- aqueous conversion of [Ti(C6H4O2)2(OH)2]²⁻ (distorted octahedral, singlet, ligand bound by 4 phenolic O) to [TiO(C6H4O2)2]²⁻ (square pyramidal, singlet, ligand bound by 4 phenolic O), balanced by liquid water; ligand, in any protonation state: catecholate: r2SCAN-D4/SMD//B3LYP-D4 with no outer waters (remark: not checked against measurements) standard free energy change ΔG° at 25 °C 24.5 kJ/mol
- O(2×1)/Mo(110) with threefold-hollow adsorption at θ_O = 0.5, N atom (in C9H24HfN3; bonded to 2 C and Hf; one of 2 alike) of reacted Hf(NEtMe)4 (split into C9H24HfN3 (on Mo and O) and C3H8N (on Mo)), coverage 0.55 per nm²: PBEsol ΔSCF on r2SCAN+rVV10 geometries (remark: not checked against measurements; other products may be lower) core-level N 1s binding-energy shift (relative to N bonded to 2 C and Hf in gaseous Hf(NEtMe)4, after adding the adsorbate-free surface's work function) 0.17 eV